DFT results

Within DFT (r2SCAN), Ca₂TiNbN₄ (P2/m, #10) is found to have a bare Drude plasma energy of 4.09 eV, a minimum unscreened plasma energy over polarizations of 3.73 eV, a ħω of the lowest plasmon of 1.32 eV, an above-plasmon transparency window width of 0.41 eV, a solar absorptance at zero transmittance of 61 % and a VLT (10 nm film) of 54 %.
La₆MgAl₅ (Cmmm, #65) was studied in DFT (r2SCAN), where its bare Drude plasma energy equals 2.46 eV, its minimum unscreened plasma energy over polarizations equals 2.33 eV, its ħω of the lowest plasmon equals 11.78 eV, its −ε_1/ε_2 at 633 nm equals 0.07, its solar absorptance at zero transmittance equals 39 % and its VLT (10 nm film) equals 18 %.
ordered Hf₁.₅Zr₀.₅Au (P4mm, #99) was studied in DFT (r2SCAN), where its bare Drude plasma energy equals 3.63 eV, its minimum unscreened plasma energy over polarizations equals 3.03 eV, its ħω of the lowest plasmon equals 13.53 eV, its solar absorptance at zero transmittance equals 44 %, its VLT (10 nm film) equals 22 % and its hyperbolic bandwidth equals 0.00 eV.
Within DFT (r2SCAN), ordered Mg₀.₅Zn₄.₅Cu (P6/mmm, #191) is found to have a bare Drude plasma energy of 7.80 eV, a minimum unscreened plasma energy over polarizations of 7.71 eV, a ħω of the lowest plasmon of 12.19 eV, a −ε_1/ε_2 at 633 nm of 0.69, a solar absorptance at zero transmittance of 22 % and a VLT (10 nm film) of 15 %.
ScCoSi₃ (I4mm, #107) was studied in DFT (r2SCAN), where its bare Drude plasma energy equals 4.05 eV, its minimum unscreened plasma energy over polarizations equals 3.44 eV, its ħω of the lowest plasmon equals 18.22 eV, its −ε_1/ε_2 at 633 nm equals 0.02, its solar absorptance at zero transmittance equals 41 % and its VLT (10 nm film) equals 17 %.
Within DFT (r2SCAN), Rh3Ir (I4/mmm) is found to have a bare Drude plasma energy of 8.87 eV, a minimum unscreened plasma energy over polarizations of 8.47 eV, a ħω of the lowest plasmon of 9.21 eV, a −ε_1/ε_2 at 633 nm of 0.96, a solar absorptance at zero transmittance of 17 % and a VLT (10 nm film) of 9 %.
Within DFT (r2SCAN), Zr₂Zn₂In (Cmmm, #65) is found to have a bare Drude plasma energy of 3.34 eV, a minimum unscreened plasma energy over polarizations of 3.01 eV, a ħω of the lowest plasmon of 15.06 eV, a solar absorptance at zero transmittance of 47 %, a VLT (10 nm film) of 24 % and a hyperbolic bandwidth of 0.00 eV.
Ca2Cu2In (C2/c) was studied in DFT (r2SCAN), where its bare Drude plasma energy equals 3.82 eV, its minimum unscreened plasma energy over polarizations equals 3.33 eV, its ħω of the lowest plasmon equals 11.20 eV, its −ε_1/ε_2 at 633 nm equals 0.94, its solar absorptance at zero transmittance equals 31 % and its VLT (10 nm film) equals 37 %.
ZrTaMnRu (P4mm, #99) was studied in DFT (r2SCAN), where its bare Drude plasma energy equals 3.83 eV, its minimum unscreened plasma energy over polarizations equals 3.46 eV, its ħω of the lowest plasmon equals 13.27 eV, its solar absorptance at zero transmittance equals 45 %, its VLT (10 nm film) equals 14 % and its hyperbolic bandwidth equals 0.00 eV.
WNi₃Pd₂ (Cmmm, #65) was studied in DFT (r2SCAN), where its bare Drude plasma energy equals 3.13 eV, its minimum unscreened plasma energy over polarizations equals 2.82 eV, its −ε_1/ε_2 at 633 nm equals 0.03, its solar absorptance at zero transmittance equals 33 %, its VLT (10 nm film) equals 10 % and its hyperbolic bandwidth equals 0.00 eV.
Within DFT (r2SCAN), Y4GeP3 (Pm-3m) is found to have a bare Drude plasma energy of 3.34 eV, a ħω of the lowest plasmon of 16.09 eV, a solar absorptance at zero transmittance of 61 %, a VLT (10 nm film) of 49 % and an avg. Im ε_inter for λ from 800 to 2500 nm of 14.
CaCuGa₅ (P4/mmm, #123) was studied in DFT (r2SCAN), where its bare Drude plasma energy equals 6.91 eV, its minimum unscreened plasma energy over polarizations equals 5.79 eV, its ħω of the lowest plasmon equals 13.69 eV, its −ε_1/ε_2 at 633 nm equals 0.66, its solar absorptance at zero transmittance equals 23 % and its VLT (10 nm film) equals 14 %.
Pd5GeSb (P4/mmm) was studied in DFT (r2SCAN), where its bare Drude plasma energy equals 4.31 eV, its minimum unscreened plasma energy over polarizations equals 4.21 eV, its ħω of the lowest plasmon equals 19.90 eV, its −ε_1/ε_2 at 633 nm equals 0.27, its solar absorptance at zero transmittance equals 39 % and its VLT (10 nm film) equals 26 %.
Within DFT (r2SCAN), BaCu₃Zn₂ (P6/mmm, #191) is found to have a bare Drude plasma energy of 5.88 eV, a minimum unscreened plasma energy over polarizations of 4.65 eV, a ħω of the lowest plasmon of 9.67 eV, a −ε_1/ε_2 at 633 nm of 1.5, a solar absorptance at zero transmittance of 29 % and a VLT (10 nm film) of 46 %.
HfNbIr6 (P4/mmm) was studied in DFT (r2SCAN), where its bare Drude plasma energy equals 5.58 eV, its ħω of the lowest plasmon equals 14.04 eV, its solar absorptance at zero transmittance equals 41 %, its VLT (10 nm film) equals 13 %, its hyperbolic bandwidth equals 0.00 eV and its avg. Im ε_inter for λ from 800 to 2500 nm equals 30.
Within DFT (r2SCAN), Y₂MnCoSi₂ (P-4m2, #115) is found to have a bare Drude plasma energy of 2.25 eV, a minimum unscreened plasma energy over polarizations of 2.10 eV, a ħω of the lowest plasmon of 15.83 eV, a solar absorptance at zero transmittance of 51 %, a VLT (10 nm film) of 32 % and a hyperbolic bandwidth of 0.00 eV.
CaMg2Pt (Pnma) was studied in DFT (r2SCAN), where its bare Drude plasma energy equals 3.87 eV, its minimum unscreened plasma energy over polarizations equals 3.44 eV, its −ε_1/ε_2 at 633 nm equals 0.91, its solar absorptance at zero transmittance equals 32 %, its VLT (10 nm film) equals 37 % and its avg. Im ε_inter for λ from 800 to 2500 nm equals 37.
Within DFT (r2SCAN), Ca2RhC2 (P-3m1) is found to have a bare Drude plasma energy of 3.31 eV, a minimum unscreened plasma energy over polarizations of 2.23 eV, a ħω of the lowest plasmon of 10.09 eV, an interband absorption edge of 0.94 eV, a solar absorptance at zero transmittance of 60 % and a VLT (10 nm film) of 34 %.
Within DFT (r2SCAN), NiIr₅S₈ (F-43m, #216) is found to have a bare Drude plasma energy of 2.92 eV, a ħω of the lowest plasmon of 22.74 eV, a solar absorptance at zero transmittance of 55 %, a VLT (10 nm film) of 41 % and an avg. Im ε_inter for λ from 800 to 2500 nm of 20.
Zr4Zn3In (P4/mmm) was studied in DFT (r2SCAN), where its bare Drude plasma energy equals 2.81 eV, its minimum unscreened plasma energy over polarizations equals 1.66 eV, its ħω of the lowest plasmon equals 14.79 eV, its solar absorptance at zero transmittance equals 44 %, its VLT (10 nm film) equals 19 % and its hyperbolic bandwidth equals 0.00 eV.
Sc₂RuGa₈ (P4/mmm, #123) was studied in DFT (r2SCAN), where its bare Drude plasma energy equals 4.74 eV, its minimum unscreened plasma energy over polarizations equals 4.27 eV, its ħω of the lowest plasmon equals 14.81 eV, its solar absorptance at zero transmittance equals 37 %, its VLT (10 nm film) equals 15 % and its hyperbolic bandwidth equals 0.00 eV.
Y₃Mg₃PdGe₂ (P-62m, #189) was studied in DFT (r2SCAN), where its bare Drude plasma energy equals 2.40 eV, its minimum unscreened plasma energy over polarizations equals 1.68 eV, its ħω of the lowest plasmon equals 14.08 eV, its solar absorptance at zero transmittance equals 49 %, its VLT (10 nm film) equals 24 % and its hyperbolic bandwidth equals 0.00 eV.
Within DFT (r2SCAN), Ti₂Nb₅Ru (Pbam, #55) is found to have a bare Drude plasma energy of 5.27 eV, a minimum unscreened plasma energy over polarizations of 4.04 eV, a ħω of the lowest plasmon of 10.72 eV, a −ε_1/ε_2 at 633 nm of 0.18, a solar absorptance at zero transmittance of 33 % and a VLT (10 nm film) of 18 %.
Within DFT (r2SCAN), Zr2BS (P63/mmc) is found to have a bare Drude plasma energy of 4.07 eV, a minimum unscreened plasma energy over polarizations of 1.56 eV, a ħω of the lowest plasmon of 19.44 eV, a solar absorptance at zero transmittance of 54 %, a VLT (10 nm film) of 36 % and a hyperbolic bandwidth of 0.50 eV.